{"formula": "CeIrGe", "sg": "Pnma", "case": "(100) surface", "xc": "r2SCAN", "E_surf [J m-2]": 1.26}
{"formula": "Sc6In3O2(001) slab", "sg": "I4/mmm", "xc": "r²SCAN+rVV10", "E_surf [J m-2]": 0.89}
{"formula": "CuCoO2", "sg": "P63/mmc", "case": "(21-30) surface, no spin", "xc": "PBEsol", "E_surf [J m-2]": 1.50}
{"formula": "Cu4MnTe4(114) slab", "sg": "I-42m", "xc": "r2SCAN", "E_surf [J m-2]": 0.40}